Computed values

bcc Ta, (001) surface, 13.3 Å thick film by PET-OMat-S (machine-learned potential) -> surface energy 2.50 J/m² [experiment: Ta (Im-3m): mean surface energy 2.5 J/m² (solid-vapor, at the melting point)]
SrAgCuSi (space group R3m, rhombohedral), (11-20) surface, 8.4 Å thick film by DFT-PBEsol (remark: doubtful: it includes the strain energy of another functional's geometry) -> surface energy 1.10 J/m²
RuIr (space group R-3m, rhombohedral), (11-20) surface, 9.5 Å thick film by PET-OMAD-S (machine-learned potential) -> surface energy 3.26 J/m²
alpha-LiAlO2 (space group R-3m, rhombohedral), (11-20) surface, 7.0 Å thick film by DFT-PBE -> surface energy 2.01 J/m²